We ran PBE+D3(BJ) on the Na2Au3 (100) surface (Immm) (9.5 Å thin film) and found that its D(E) averaged from about 0.2 eV below to about 0.2 eV above EF is 0.190 states/eV per atom.

When a (100) film of ordered W0.5Mo0.5Si2 (approximately 8 Å in thickness, {001}-oriented in the parent tetragonal frame, arsenic in place of the outermost silicon) is calculated with DFT (PBEsol), the D(E) averaged from about 0.2 eV below to about 0.2 eV above EF is 0.716 states/eV per atom.